DFT results

* amorphous In-Zn oxide (In:Zn = 1:1), O atom (of a hydroxyl; neighbours Zn at 1.93 Å (which has 4 O), Zn at 1.94 Å (4 O); H at 0.980 Å; 0.98 Å from the defect) at interstitial H (charge -1; as a hydroxyl; nearest metals Zn at 2.5 Å, Zn at 2.6 Å, Zn at 2.7 Å, In at 2.9 Å and Zn at 3.2 Å): DFT (r2SCAN) (remark: such values missed their lab check; a learned potential made the glass; it may ionize in a larger cell; metals trap two of the electrons, and in HSE06 such forms are almost never as stable as charge +1; the sign means little, as η is near 1) NQCC C_Q for ¹⁷O 6.20 MHz, quadrupolar asymmetry 0.86
* iridium in Fm-3m, atomic carbon adsorbed on the (111) surface, unreconstructed vicinal (332), close-packed B-type steps (triangular microfacet), terrace width 12.5 Å, one C per 8.1 Å of step length, C at a step site bound to 2 step-edge Ir: DFT (PBEsol) height h above the ideal (unrelaxed) step edge 1.02 Å, lateral distance from the unrelaxed step edge (positive towards the lower terrace) 0.40 Å, shortest C-Ir interatomic distance 1.86 Å
* C substituting for O near the a-SiO2/a-InGaZnO4 interface, at a depth of 6.7 Å in amorphous InGaZnO4 from interface 2: hybrid DFT (HSE06) (remark: one site in one model; one charge is only metastable; the glass itself may hold the carrier; includes a wider rearrangement of the stack; an unsure charge correction; its depth differs with its charge; this method missed its lab check) E_t − E_v (+6/+4), a-InGaZnO4 2.65 eV
* surface reaction Rh(CH2CHCH2)3(ads) + O(ads) → Rh(CH2CHCH2)2(CH2CHCH)(ads) + OH(ads) on Rh(100): r2SCAN+rVV10//rev-vdW-DF2 (remark: the same calculation in rev-vdW-DF2 missed its lab check; a bond is so stretched that an adsorbate may be little more than its pieces; the barrier may be far too high, as the path may not begin at the reactant's lowest pose) activation energy relative to the separately adsorbed reactants 1.01 eV
* wurtzite aluminium nitride in P63mc, Hf–Ti complex (HfAl–TiAl), charge +1, spin 1/2, about Cs symmetry, nucleus: N with 2 Al at 1.88 Å, 1 Hf at 2.01 Å and 1 Ti at 2.08 Å, 2.08 Å from the atom with the most spin: PBEsol on HSE06 geometries a_iso(¹⁴N) -3.61 MHz, dipolar hyperfine coupling T of ¹⁴N (A∥ = A_iso + 2T) 1.67 MHz, ¹⁴N quadrupole coupling constant e²qQ/h -1.12 MHz, atomic spin population (Voronoi partitioning) 0.051 electrons
* TaAl3 in I4/mmm, D022 structure, in tension along [111], other stresses relaxed: DFT (r2SCAN) (remark: past the first instability in r2SCAN) true stress at 15% elongation 22.0 GPa, true stress at 17.5% elongation 22.4 GPa, true stress at 20% elongation 22.6 GPa, true stress at 22.5% elongation 23.0 GPa, true stress at 25% elongation 23.1 GPa, true stress at 27.5% elongation 22.8 GPa
* alpha-Al2O3 in R-3c, Ge on Al's site next to Mg on Al's site, charge -1, spin 1/2, about C3 symmetry, nucleus: O with 3 Al at 1.82 to 1.94 Å and 1 Ge at 2.04 Å, 2.04 Å from the atom with the most spin, mean of 3 alike: hybrid DFT (HSE06) (remark: this charge is never the stable one) p-projected spin magnetization within the atom's PAW sphere 0.092 electrons
* aluminum trifluoride, F recoil, α-AlF3, 2-fold coordinated by Al, 176-atom supercell at 0 K, recoil along [0.7 0.3 -1 0.95], 28° from the nearest bond direction, impact parameter 0.8 Å to the F atom 5.0 Å ahead, single trajectory at 42.8 eV recoil energy: r2SCAN molecular dynamics kinetic energy of the primary knock-on atom at 2.7 fs 38.20 eV, kinetic energy of the primary knock-on atom at 4.35 fs 28.42 eV, kinetic energy of the primary knock-on atom at 6.13 fs 19.77 eV, kinetic energy of the primary knock-on atom at 9.05 fs 12.46 eV, kinetic energy of the primary knock-on atom at 13.76 fs 7.40 eV, kinetic energy of the primary knock-on atom at 20.8 fs 6.73 eV